Computed values

When B2 ScCd (Pm-3m) (r2SCAN structure) is calculated with GGA-PBEsol, the mean Fermi velocity is 4.00 ×10⁵ m/s.
We ran HSE on Li2AuSn2 (I4_1/amd) (r²SCAN geometry) and found that its mean Fermi velocity is 9.35 ×10⁵ m/s.
When α-ThSi2-type lanthanum digermanide (r²SCAN geometry) is calculated with r²SCAN, the mean Fermi velocity is 7.00 ×10⁵ m/s.
We ran r²SCAN + SOC on C14 ScRu2 (r²SCAN geometry) and found that its mean Fermi velocity is 3.23 ×10⁵ m/s.
We ran LAK on MgAu2Ga (P6_3/mmc) (r²SCAN geometry) and found that its mean Fermi velocity is 12.5 ×10⁵ m/s.
We ran r²SCAN on Ni2Ta9S6 (P-62m) (r²SCAN geometry) and found that its mean Fermi velocity is 2.11 ×10⁵ m/s.
We ran GGA-PBEsol on CsCl-type ScAu (r²SCAN geometry) (remark: the lattice has imaginary phonons at 295 K in one or more functionals) and found that its mean Fermi velocity is 6.05 ×10⁵ m/s.
When LaPd2Sb2 (P4/nmm) (r²SCAN geometry) is calculated with GGA-PBEsol, the mean Fermi velocity is 6.26 ×10⁵ m/s.
We ran r²SCAN on CaNiIn2 (Cmcm) (r2SCAN structure, axes a < c < b) and found that its mean Fermi velocity is 6.45 ×10⁵ m/s.
We ran GGA-PBEsol on LaNi2Ge2 (I4/mmm) (r2SCAN structure) and found that its mean Fermi velocity is 4.61 ×10⁵ m/s.
We ran GGA-PBEsol on AuTlSb (Pna21) (r2SCAN structure, axes c < a < b) (remark: without dispersion, so weakly bound layers or chains may lie too far apart) and found that its mean Fermi velocity is 5.06 ×10⁵ m/s.